Simulation summary

complex ion [Sn(H2O)6]⁴⁺ dissolved in water, singlet state, octahedral geometry / ωB97M-V/SMD//B3LYP-D4 with no outer waters / Wiberg bond index (WBI) of the Sn–water bond: 0.45